* enargite-type Cu3SbS4, scandium at the copper position (Sc_Cu) (site 2 of 2), 1 in 12: DFT-r2SCAN N(E) within ~0.4 eV of EF 0.302 states/eV per atom
* Ti2PtNiAl2 [P-6m2, #187], (11-20) slab, 6.5 Å film: r2SCAN+rVV10 electron work function 4.82 eV
* Y2GeO5 [C2/c, #15], cobalt at the germanium position (Co_Ge), 1 in 4: PBEsol+SOC net spin magnetisation per cell 4.99 μ_B, maximum atom-resolved spin moment 2.989 μ_B, largest orbital moment magnitude on any atom 0.038 μ_B
* NbMo3S4Se4 [Pmm2, #25], neutral selenium on the molybdenum site (Se_Mo) (site 1 of 3), 24-atom cell, from the pure elements: DFT-r2SCAN (remark: doubtful: it includes the strain energy of another functional's geometry) formation energy 5.83 eV
* Mg2LaPd [Cmcm]: optB88-vdW N(E) within ~0.2 eV of EF 0.576 states/eV per atom
* RuPN [Pmn21, #31]: MACE-MPA-0 (machine-learned potential) transverse wave speed cT in a polycrystalline solid 2.393 km s⁻¹, Debye characteristic temperature from elastic data 351.9 K
* ordered Cs0.5Rb0.5MgP [P4mm, #99]: TPSS (remark: doubtful) orientationally averaged effective hole mass (harmonic average) 0.782 m_0
* RhAuIn4 [P4/mmm, #123], (101) slab, 11.1 Å film: r2SCAN+SOC electron work function 4.11 eV
* Y3Ir2In4 [P-6, #174]: GAM N(E) within ~0.4 eV of EF 0.598 states/eV per atom
* ordered Li3Ta0.5Nb0.5O4 [Pm, #6]: TASK (remark: doubtful) CBM effective mass 5.83 m_0
* Ti2Ta2N3 [Fmmm, #69]: DFT-r2SCAN lattice parameter along the a axis 6.094 Å, b-axis length 6.085 Å, unit cell dimension c 8.516 Å, calculated density 10.51 g/cc, mean nearest-neighbor separation 2.126 Å, mean nearest-neighbour (NN) distance of tantalum for a coordination number of 4 2.141 Å
* Sr3Bi2 [P-3m1, #164], (11-20) slab, 11.2 Å film: DFT-HSE06 surface energy γ 0.51 J m⁻²
* KMoPO5Cl [P4/nmm, #129], (100) slab, 9.7 Å film: DFT (LDA) maximum atom-resolved spin moment 0.761 μ_B
* AgInSeTe [Cc, #9], (010) slab, 8.8 Å film: DFT-r2SCAN calculated minimum vertical band gap 1.364 eV
* ZrP2S6 [P42/m], C substituting for P, 1 in 8: r2SCAN+rVV10 ΔE_sub 2.74 eV
* Al2B4N3P3 [C222], neutral N vacancy (next to 2 B), 48-atom cell, from the pure elements: SevenNet-l3i5 (machine-learned potential) formation energy 2.72 eV